DFT results

| Compound | Case | Functional | Remark | Thermodynamic transition level ε(+1/-1) relative to the valence band maximum of amorphous HfO2 [eV] |
|---|---|---|---|---|
| V_O with added N near the a-HfO2/a-Al2O3 interface | in the amorphous Al2O3, 0.1 Å away from interface 1 | TASK | one site in one model; includes a wider rearrangement of the stack; the same calculation in HSE06 missed its lab check | 1.49 |